DFT results

Σ29 (730)[001] symmetric tilt grain boundary in diamond-cubic Si by r2SCAN meta-GGA => minimum Si-Si distance 2.30 Å